Pb4SnSe5 (No. 166), uniaxial strain ∥ [1-100]: -1.2% by PET-MAD-S 1.6 (machine-learned potential) -> E_strain 0.631 meV per atom, σ_uniaxial (tensile > 0) -0.541 GPa
In2Co2AgAu (No. 156) by PBEsol+DMFT -> largest persistent d-electron local moment in the paramagnet 1.233 μ_B, largest instantaneous d-shell magnetic moment 1.691 μ_B, effective mass enhancement 3.334
CdO (No. 225), -1.6% (001) biaxial strain by HSE06 (remark: doubtful) -> calculated electronic band gap 0.83 eV [experiment: unstrained CdO (Fm-3m): optical gap 2.5 eV]
HgRb4P2 (No. 166) by PET-OMAD-S (machine-learned potential) -> K_0 16 GPa
SnCl3F3Si (C2/m) by rVV10 -> average volume per atom 23.2 Å3/atom
InBiSe3 (No. 160) by rVV10 -> hole effective mass m_h* harmonically averaged over directions 0.386 m_0
ordered YNi4Si0.5Ge0.5 (No. 71) by r2SCAN -> a 5.019 Å, cell length b 7.889 Å, unit-cell parameter c 8.200 Å, ρ_calc 7.652 g/cc, mean nearest-neighbor separation 2.435 Å
WSrF6 (No. 166) by LDA (remark: doubtful: the cell is unstable against strain in DFT) -> K_0 99 GPa
ordered Cd2Sn0.5Si0.5O4 (No. 10), external pressure of 1.5 GPa by PBEsol (remark: doubtful) -> hole effective mass m_h* harmonically averaged over directions 4.873 m_0
SrTiP2O8 (P-3m1) by PBEsol -> heat of formation -2.80 eV/atom
Hf3NbN (Pm-3m) by WC -> near-Fermi-level density of states (DOS, window half-width ≈ 0.2 eV) 0.551 states/eV per atom
Ga3Co4Mn (No. 47) by N12 -> magnetic moment per atom 0.57 μB/atom
Au3MnTi4 (No. 123) by WC -> near-Fermi-level density of states (DOS, window half-width ≈ 0.2 eV) 0.813 states/eV per atom, spin polarization ratio near the Fermi energy 7.82 %, maximum site-projected spin moment 0.796 μ_B
CdSn2S3 (No. 65), Amm2 configuration by MACE-MPA-0 (machine-learned potential) -> average volume per atom 23.7 Å3/atom
Sc2OsPd (P4/mmm), on the lattice of Sc2OsNi by LDA (remark: doubtful) -> average Fermi velocity 5.633 10⁵ m/s
GeTe5 (No. 63) by rev-vdW-DF2 -> calculated electronic band gap 0.00 eV
MnCs2Br4 (No. 139) by HISS (remark: not the ground state) -> magnetic moment per atom 0.71 μB/atom
Hf2ScAs (No. 63) by r2SCAN -> heat of formation -0.72 eV/atom
InB3NP3 (No. 6), external pressure of 3 GPa by PBEsol -> near-Fermi-level density of states (DOS, window half-width ≈ 0.2 eV) 0.194 states/eV per atom
Bi2AuAgSr2 (No. 115) by HSE06 -> frequency of the lowest Γ-point optical mode (negative values denote imaginary frequencies) 41.12 cm⁻¹
In2H2FBr3 (No. 156) by r2SCAN+D3(BJ) -> heat of formation -0.69 eV/atom
VHfTi2N4 (No. 160) by GFN1-xTB (tight binding) (remark: doubtful: it relaxed to a cell whose proportions differ from the given one's by over 8%) -> average volume per atom 8.9 Å3/atom
Au2Ni2TeO6 (C2/m) by HSE06 (remark: not the ground state; doubtful: it includes the strain energy of another functional's geometry) -> heat of formation -0.86 eV/atom
C2H18CdN2O12S2 (No. 2), +0.8% (001) biaxial strain by DD-RSH-CAM -> calculated electronic band gap 9.89 eV